Q: What does r2SCAN give for Ca2AgN (001) (Cmcm)?
A: The adsorption energy of whole NH3 in r2SCAN is -0.74 eV.

Task: estimate the r2SCAN result for Sc2CO (100) (Fd-3m).
Answer: adsorption energy of whole NH3 in r2SCAN -0.78 eV

Q: What does r2SCAN give for TiCu6Ga6 (010) (Immm)?
A: The adsorption energy of whole NH3 in r2SCAN is -1.08 eV.

Q: What does r2SCAN give for ThAu2AlSi (112) (P4/nmm)?
A: The adsorption energy of whole NH3 in r2SCAN is -1.24 eV.

Task: estimate the r2SCAN result for the (10-11) surface of Li2BaMg2Si2 (R-3m).
Answer: adsorption energy of whole NH3 in r2SCAN -0.67 eV

Q: What does r2SCAN give for Al23VTe12S24 (010) (P1)?
A: The adsorption energy of whole NH3 in r2SCAN is -2.09 eV.

Q: What does r2SCAN give for the (10-1) surface of Lu4GaTe3 (P2/c)?
A: The adsorption energy of whole NH3 in r2SCAN is -1.19 eV.

Q: What does r2SCAN give for Heusler Co2TiGe (110)?
A: The adsorption energy of whole NH3 in r2SCAN is -1.20 eV.

Task: estimate the r2SCAN result for La3Ni13B2 (0001) (P6/mmm).
Answer: adsorption energy of whole NH3 in r2SCAN -0.67 eV

Q: What does r2SCAN give for ScNi14Si (101) (P4/mmm)?
A: The adsorption energy of whole NH3 in r2SCAN is -1.17 eV.

Task: estimate the r2SCAN result for LiSn3 (0001) (R-3m).
Answer: adsorption energy of whole NH3 in r2SCAN -0.78 eV

Task: estimate the r2SCAN result for MgAlVO4 (001) (P4_122).
Answer: adsorption energy of whole NH3 in r2SCAN -0.78 eV

Q: What does r2SCAN give for LaMn2AsN (112) (Cmcm)?
A: The adsorption energy of whole NH3 in r2SCAN is -0.82 eV.

Task: estimate the r2SCAN result for CrB-type calcium monosilicide (010) (Cmcm).
Answer: adsorption energy of whole NH3 in r2SCAN -0.70 eV

Q: What does r2SCAN give for the (100) surface of W2Mn4Si5 (Ibam)?
A: The adsorption energy of whole NH3 in r2SCAN is -1.15 eV.

Q: What does r2SCAN give for Nd4SmTbTa2N8 (100) (C2/m)?
A: The adsorption energy of whole NH3 in r2SCAN is -0.93 eV.